Computed values

When a neutral B interstitial in In$_3$S$_4$ (P-1) (35-atom supercell) is calculated with optB88-vdW, the density of states within about 0.4 eV of the Fermi level is 0.157 states/eV per atom.

We ran vdW-DF2 on a neutral V vacancy (site 4 of 4) in V15Ru (Pm-3m) (32-atom cell, Ru-rich) (remark: doubtful: it includes the strain energy of another functional's geometry) and found that its formation energy is 1.75 eV.